Calculated properties

GaHf3Co4 (Im-3m, cubic) / r²SCAN / average DOS within approximately ±0.4 eV of the Fermi level: 0.403 states/eV per atom / near-EF spin polarization: 74.05 % / highest zone-center phonon frequency of the computed cell: 213.5 cm-1 / max. atomic spin moment ms: 1.140 μB / energy of mixing ΔE_mix (reference states: CoGa and CoHf, both in space group Pm-3m): 9.981 meV/atom
In3SbTe2 (C2/m, monoclinic) / GGA-PBEsol / average DOS within approximately ±0.4 eV of the Fermi level: 0.328 states/eV per atom